compound & space group & theory & cell volume per atom [Å^3/atom] \\
\hline
MnAg$_{7}$As$_{4}$ & P$\bar{4}$2m, #111 & PBE & 21 \\